transition-state theory on rev-vdW-DF2//r2SCAN+rVV10 (no better than guessing on published processes) predicts that the initial uptake of MoCl5 after the inhibitor acetylacetone (enol) (100 Pa; a layer with a one-molecule gap in each cell wherever it stays) on clean Cu(111) vs. amorphous SiO2 with 4.1 OH/nm² (precursor partial pressure 10 Pa) (remark: this method missed its lab check on sticking probabilities; first steps on ideal surfaces, not a film's selectivity; one patch of a glass that a learned potential made; the slab has a lower form; this approach missed its lab check on selectivity; uptake on Cu(111) may be too high; uptake on SiO2 may be too low) has a log10 of the ratio of the uptake rate on Cu(111) to that on SiO2 at 250 °C of 2.0, a log10 of the ratio of the uptake rate on Cu(111) to that on SiO2 at 400 °C of 2.5 and a log10 of the ratio of the uptake rate on Cu(111) to that on SiO2 at 550 °C of 1.9.